α-cristobalite SiO2(101) with 4.9 single silanols per nm², reaction O-Al(iBu)2* + H2O → O-Al(iBu)(OH)* + isobutane (co-reactant's ligand exchange; following O-H* + Al(iBu)3 → O-Al(iBu)2* + isobutane; the grafted Al is bonded to one O and one OH of the surface), 1.63 nm² cell | HSE06-D3(BJ)//r2SCAN+rVV10 with a ωB97M-V cluster correction (remark: r2SCAN+rVV10 missed its lab check on barriers) | intrinsic activation energy (adsorbed state to transition state) 0.85 eV | transition-state energy relative to the separated reactants -0.04 eV | reverse barrier height measured from the adsorbed product state 1.35 eV